Calculated properties

CuAu-ordered In₀.₅Ga₀.₅Sb [P-4m2, tetragonal] was studied in r2SCAN meta-GGA, where its average volume per atom equals 32 A^3/atom.

Within MACE-MPA-0+D3(BJ) (machine-learned potential), orthorhombic ordered Sc₀.₅Ga₀.₂₅Al₀.₂₅N [Imm2, orthorhombic] (+1.5% uniaxial strain along [010]) is found to have an average volume per atom of 10 A^3/atom.

Within DFT (PBE), rhombohedral As₂IrMg [R3m, rhombohedral] (at 6 GPa) is found to have a relative volume change of -7.053 %.

tetragonal ordered Hf₀.₂₅Zr₀.₇₅Se₂ [P-42m, tetragonal] was studied in DFT (PBE), where its mass density equals 6.217 g/cm3, its mean nearest-neighbour distance equals 2.687 Å, its a-axis lattice constant equals 6.605 Å, its cell parameter along the c axis equals 6.637 Å and its avg. NN distance at the Se site (2 neighbors) equals 2.752 Å.

cubic LiPdZn₂ [Fm-3m, cubic] (at 5 GPa) was studied in rev-vdW-DF2, where its average volume per atom equals 13 A^3/atom.

Within DFT (PBE), α-AlLiO₂ (-1% biaxial strain in the (0001) plane) (remark: without LO-TO splitting) is found to have an ω_max(Γ) of 716 cm-1.

Sn2GeSi5 [Pm] (+3% biaxial strain in the (100) plane) was studied in r2SCAN meta-GGA, where its strain energy equals 21.49 meV atom⁻¹ and its mean biaxial stress (tension positive) equals 4.579 GPa.

Within rSCAN, orthorhombic Br₅ClCsPdRb [Imm2, orthorhombic] (remark: doubtful) is found to have an electron effective mass of 0.59 m_0.